Calculated properties

crystal & symmetry & method & energy gain of the best antiparallel spin arrangement over parallel alignment in the random phase approximation [meV per magnetic atom] \\
\hline
MoTl$_2$F$_5$ & #15 & derived from the RPA on the spins' coupling (on r²SCAN+U's orbitals) & 7.7 \\
zinc blende MnTe & - & derived from the RPA on the spins' coupling (on r²SCAN+U's orbitals) & 57 \\
CuGd$_3$O$_6$ & #2 & derived from the RPA on the spins' coupling (on r²SCAN+U's orbitals) & 1.6 \\
FeLi$_3$SiO$_5$ & #33 & derived from the RPA on the spins' coupling (on r²SCAN+U's orbitals) & 170 \\